Calculated properties

- KNaTiF6 (space group #149), (10-10) plane strained biaxially by +2%: LDA elastic strain energy 1.244 meV/atom, mean in-plane stress (negative in compression) 0.677 GPa